First-principles data

PET-OMat-S (machine-learned potential) gives a neutral Ge interstitial in SrMgIrGe2 (I-4m2) (25-atom cell, from the pure elements) (remark: doubtful: the cell, or its vacuum, may be too small for this result) a defect formation energy of 1.41 eV.
r2SCAN+SOC gives a neutral Te-on-Sn antisite in MgCu2SnTe4 (P-42m) (32-atom cell, from the pure elements) (remark: doubtful: it includes the strain energy of another functional's geometry) a defect formation energy of 1.55 eV.
MACE-MPA-0 (machine-learned potential) gives a neutral Ag vacancy (site 3 of 3) in MgSc4Ag5 (P4/mmm) (40-atom cell, from the pure elements) a defect formation energy of 1.48 eV.
HSE predicts that a neutral Y monovacancy (next to 4 Al and 3 Au) in Y4Au3Al (Pmm2) (32-atom cell, from the pure elements) (remark: doubtful: it includes the strain energy of another functional's geometry) has a defect formation energy of 2.62 eV.